Simulation summary

Within RPBE ΔSCF on r²SCAN+rVV10 geometries, a surface W atom (bonded to O and 10 W, and to Cl of the adsorbate; 1.1 Å below the adsorbate-free surface's top heavy atom; one of 2 alike) beside the adsorbed product of the step MoO2Cl2 → MoO2Cl* + Cl* on 0.5 ML O(3-fold hollow)/W(110)-(2×1) (adsorption density 0.88 nm⁻²) (remark: its lab check passed, but had no case like this; the product may have lower forms) is found to have an E_B(W 4f7/2) (E_F = 0, calibrated to one experimental line) of 31.57 eV and a W 4f7/2 chemical shift referenced to the substrate's own W 4f7/2 line of 0.18 eV.
A W atom (in C10H24N3W; bonded to 3 N, and to Mo of the surface) of reacted W(NtBu)2(NMe2)2 (split into C10H24N3W (on Mo) and C2H6N (on Mo)) on bare Mo(110) (coverage 0.65 per nm²) was studied in PBEsol ΔSCF on r²SCAN+rVV10 geometries (remark: its lab check passed, but had no case like this; its calibration, in a metal, may not carry over; other products may be lower; less sure for a transition metal in a compound), where its E_B(W 4f7/2) (E_F = 0, calibrated to one experimental line) equals 31.83 eV.